When Mg2V2IBr7 [Cm] is calculated with HSE06+D3(BJ) (remark: not the ground state), the calculated bandgap is 3.82 eV. In the lab, unstrained TiSi (Pnma) shows a band gap of 0 eV (metallic, no gap). We ran DFT-HSE06 on FeB-type titanium monosilicide ((001) plane strained biaxially by -1%) and found that its calculated bandgap is 0.00 eV. When Al5P2As2Sb [Imm2] is calculated with DFT-HSE06, the calculated bandgap is 1.57 eV. When Ba2Ag2Al [Immm] is calculated with HSE12s, the calculated bandgap is 0.00 eV.